Simulation summary

an estimate of Eu²⁺'s light (r2SCAN+U ΔSCF and a learned potential's force constants, scaled to measurement) predicts that BaP2N4 in P-31m, No. 162 has a predicted 5d → 4f emission energy Eem of Eu²⁺ of 2.91 eV.